Q: What does r²SCAN+rVV10 give for Hf0.55Al0.25Si0.13Ti0.07O1.875 glass (remark: a learned potential made the glass)?
A: The vibrational specific heat (harmonic, T = 100 K) is 0.136 J/g·K, the vibrational specific heat (harmonic, T = 150 K) is 0.210 J/g·K, the vibrational specific heat (harmonic, T = 200 K) is 0.272 J/g·K, the vibrational specific heat (harmonic, T = 250 K) is 0.320 J/g·K, the vibrational specific heat (harmonic, T = 300 K) is 0.357 J/g·K and the vibrational specific heat (harmonic, T = 400 K) is 0.406 J/g·K.

Task: estimate the r²SCAN+rVV10 result for B0.65Al0.19Si0.1Mg0.06O1.52 glass (remark: a learned potential made the glass).
Answer: vibrational specific heat (harmonic, T = 100 K) 0.323 J/g·K, vibrational specific heat (harmonic, T = 150 K) 0.482 J/g·K, vibrational specific heat (harmonic, T = 200 K) 0.623 J/g·K, vibrational specific heat (harmonic, T = 250 K) 0.746 J/g·K, vibrational specific heat (harmonic, T = 300 K) 0.852 J/g·K and vibrational specific heat (harmonic, T = 400 K) 1.02 J/g·K

Q: What does r²SCAN give for glassy B15Fe74Nb11 (remark: a learned potential made the glass)?
A: The vibrational specific heat (harmonic, T = 500 K) is 0.446 J/g·K and the vibrational specific heat (harmonic, T = 600 K) is 0.453 J/g·K.

Task: estimate the r²SCAN+rVV10 result for Si0.63Al0.27B0.1O1.815 glass (remark: a learned potential made the glass).
Answer: vibrational specific heat (harmonic, T = 100 K) 0.266 J/g·K, vibrational specific heat (harmonic, T = 150 K) 0.423 J/g·K, vibrational specific heat (harmonic, T = 200 K) 0.556 J/g·K, vibrational specific heat (harmonic, T = 250 K) 0.668 J/g·K, vibrational specific heat (harmonic, T = 300 K) 0.761 J/g·K and vibrational specific heat (harmonic, T = 400 K) 0.903 J/g·K

Q: What does r²SCAN+rVV10 give for (Li2O)0.247(B2O3)0.753 glass (remark: a learned potential made the glass)?
A: The vibrational specific heat (harmonic, T = 500 K) is 1.37 J/g·K and the vibrational specific heat (harmonic, T = 600 K) is 1.48 J/g·K.

Task: estimate the r²SCAN+rVV10 result for amorphous Si72Ca17Y11 oxynitride with 20% N (remark: a learned potential made the glass).
Answer: vibrational specific heat (harmonic, T = 500 K) 0.851 J/g·K and vibrational specific heat (harmonic, T = 600 K) 0.901 J/g·K

Q: What does r²SCAN+rVV10 give for amorphous Sb37S63 (remark: a learned potential made the glass)?
A: The vibrational specific heat (harmonic, T = 500 K) is 0.371 J/g·K and the vibrational specific heat (harmonic, T = 600 K) is 0.375 J/g·K.

Q: What does r²SCAN give for glassy Ir39Ti33Zr28 (remark: a learned potential made the glass)?
A: The vibrational specific heat (harmonic, T = 500 K) is 0.210 J/g·K and the vibrational specific heat (harmonic, T = 600 K) is 0.211 J/g·K.